According to r2SCAN, the (100) facet of lanthanum nickel phosphide LaNi₂P₂ in I4/mmm (8.0 Å film) has a density of states within about 0.2 eV of the Fermi level of 0.649 states/eV per atom.
According to PBEsol, ordered Si₀.₅Sn₀.₃₇₅Ge₀.₁₂₅ in Pm has a formation energy of 0.15 eV per atom.
At the PBEsol level, the (0001) facet of Sc-Cd compound ScCd₃ in P6₃/mmc (7.2 Å film) shows a surface energy of 0.96 J/m².
At the PBE level, the (010) facet of titanium orthosilicate in Cmmm (12.7 Å film) shows a surface energy of 0.84 J/m².
At the LDA level, the (11-20) facet of indium gallium antimonide In₂GaSb₃ in P3m1 (9.0 Å film) (remark: doubtful: it includes the strain energy of another functional's geometry) shows a surface energy of 0.55 J/m².
At the r2SCAN level, CuPt-ordered Al₀.₅Ga₀.₅As in R3m shows a calculated smallest direct gap of 1.324 eV.
At the r2SCAN level, the (11-20) facet of potassium bismuth disulfide in R-3m (6.1 Å film) shows a surface energy of 0.58 J/m².
According to r2SCAN, ordered LiBr₀.₂₅Cl₀.₇₅ in Pm-3m has a transverse speed of sound in a polycrystal of 3.022 km/s and an elastic Debye temperature of 381.4 K.
According to LDA, the (110) facet of ordered Zr₀.₅Ti₀.₅O₂ in C2/m (11.0 Å film) (remark: doubtful: it includes the strain energy of another functional's geometry) has a surface energy of 0.96 J/m².
At the PBE level, neutral interstitial hydrogen in m-zirconium(IV) oxide (24-atom cell) shows a largest shift of a host atom of 0.305 Å.
At the PBE+D3(BJ) level, selenium-site chlorine in ZrSSe in P3m1 (1 in 9) shows a substitution energy of -0.86 eV.
At the vdW-DF-C09 level, the (001) facet of galena (lead monosulfide) (14.8 Å film) shows an electron affinity of 3.58 eV. When PbS (Fm-3m) is measured, the electron affinity is 4.6 eV (300 K).